First-principles data

HfZrO₄ (HZO) in Pc, No. 7, Ta_Hf-V_Zr pair, an ordered alloy
functional: PBE0
remark: Ta_Hf–v_Zr(+1) can rearrange into a lower defect; the host may rearrange around Ta_Hf–v_Zr(+1); the host may rearrange around Ta_Hf–v_Zr(0); Ta_Hf–v_Zr can rearrange into a lower defect
(+/0) defect level above the top of the valence band: 1.71 eV

HoCuSi in P63/mmc, (10-10) surface, ending in half a plane of Ho over CuSi
functional: DFT-r2SCAN
γ_surf: 2.0 J m⁻²

(001) Ga₇InN₈ surface in Cm, No. 8, terminated by Ga₂N₂ over N, from the bulk band edges
functional: DFT-r2SCAN
ionization potential (IP): 5.7 eV

O₇SeTe₂ in Pmn2₁, No. 31, point defect C_O, site 2a at 0 0.66 0.56
functional: r2SCAN+rVV10 with HSE06 band edges
remark: further charges may be stable
(2+/0) defect level above the top of the valence band: 1.91 eV
(2+/0) defect level below the bottom of the conduction band: 2.64 eV
(−/2−) defect level above the top of the valence band: 2.85 eV
(−/2−) defect level below the bottom of the conduction band: 1.69 eV

Mo0.744W0.256S2 in R3m, random alloy
functional: r2SCAN+rVV10
formation energy: -1.0 eV atom⁻¹

V0.25Fe1.75O3 in R-3c, random alloy
functional: DFT-HSE06
calculated bandgap energy: 2.2 eV

ilmenite-type zinc metastannate, point defect V_O
functional: DFT-HSE06
remark: further charges may be stable
(2+/0) defect level above the top of the valence band: 2.57 eV
(2+/0) defect level below the bottom of the conduction band: 0.78 eV

(110) Ga₂Zr₃ surface in P4/mbm, No. 127, terminated by a half-occupied layer of Ga over Zr₂Ga₂
functional: DFT-r2SCAN
electron work function: 4.3 eV

AlN (aluminum nitride), migration of the Br interstitial, charge state -1
functional: DFT-r2SCAN
remark: r2SCAN's barrier changed by +0.30 eV from the smaller supercell to the larger, so it may not be converged in the cell's size; this method missed its lab check
Em in the (0 0 1) plane: 1.24 eV

CNZr₄ in I4₁md, No. 109
functional: DFT-r2SCAN
closest Zr–N contact distance: 2.26 angstrom
closest Zr–C contact distance: 2.30 angstrom

(0001) Bi₂SnTe₄ surface in R3̄m, No. 166, terminated by Te over Bi, from the bulk band edges
functional: r2SCAN+rVV10
ionization potential (IP): 5.0 eV

CdSiAsP in I212121, C on P's site, in the growth that favours it most
functional: r2SCAN with HSE06 band edges
defect formation energy E^f for a mid-gap Fermi level: 2.03 eV